{"formula": "second saddle point along the reaction path for Zn–Se bond rupture by HCl in water-solvated Zn(OH)(H2O)2-SeH (cluster model for ZnSe)", "case": "3 further explicit waters, etchant at 1 mol/L, its parts already together, a path on which the metal first binds the new group; at this point: Zn-Se breaks", "xc": "ωB97M-V/SMD//B3LYP-D4", "Wiberg bond index of the Zn–Se bond to the leaving group": 0.06, "net atomic charge of the zinc centre from intrinsic atomic orbitals [e]": 1.50, "intrinsic atomic orbital (IAO) charge of the departing selenium [e]": -0.87}